{"formula": "AlGaCu2O4", "sg": "P-3m1, No. 164", "xc": "vdW-DF-C09", "electron effective mass [m0]": 0.49}
{"formula": "PbCsBr3", "sg": "Pm-3m, No. 221", "case": "with the lattice vectors of CsPbI3", "xc": "SCAN", "electron effective mass [m0]": 0.29}
{"formula": "AlGa2YO6", "sg": "Cm, No. 8", "xc": "r2SCAN", "electron effective mass [m0]": 0.35}
{"formula": "TiO2(B)", "sg": "C2/m", "case": "-2% uniaxial strain along [010]", "observed": "unstrained TiO2 (anatase, I41/amd): electron mass 1 m_e (smallest effective mass, slightly oxygen-deficient)", "xc": "PBE", "remark": "doubtful", "electron effective mass [m0]": 1.95}
{"formula": "In2Ga3Al3N8", "sg": "Pm", "xc": "PBEsol", "electron effective mass [m0]": 0.18}
{"formula": "Zn5Mg3O8", "sg": "Pm, No. 6", "xc": "PBE", "electron effective mass [m0]": 0.25}
{"formula": "H4NF", "sg": "P63mc, No. 186", "case": "biaxially strained by -0.5% in the (0001) plane", "xc": "PBEsol", "electron effective mass [m0]": 0.54}
{"formula": "Pb6SeTe5", "sg": "P2/m", "case": "+1.5% shear strain between [100] and [001]", "xc": "PBEsol", "electron effective mass [m0]": 0.12}
{"formula": "ZnMgBa4As4", "sg": "I222, No. 23", "xc": "PBE+D3(BJ)", "electron effective mass [m0]": 0.37}
{"formula": "PtSnS2Se2", "case": "isolated sheet, biaxial strain ε∥ = -1.2%", "xc": "RPBE", "electron effective mass [m0]": 0.52}
{"formula": "ZrHf2O6", "sg": "P-3m1, No. 164", "case": "10 GPa", "xc": "PBE", "electron effective mass [m0]": 0.97}
{"formula": "La2GeSiO7", "sg": "Cm, No. 8", "xc": "PBEsol", "electron effective mass [m0]": 0.53}